Task: estimate the rev-vdW-DF2 result for SiH3Cl adsorbed on Ru/Si-terminated CsCl-type RuSi(110) precovered with 6.2 CO per nm² (in-plane cell area 0.97 nm²) (remark: it may split as it lands).
Answer: minimum adsorbate–surface Si–Ru distance 2.46 Å, shortest Si-Si bond length at the adsorbate/surface interface 2.92 Å, minimum adsorbate–surface H–Ru distance 1.70 Å, maximum Si-H bond length within the adsorbate 1.74 Å and d(Si–Cl) in the adsorbate 2.08 Å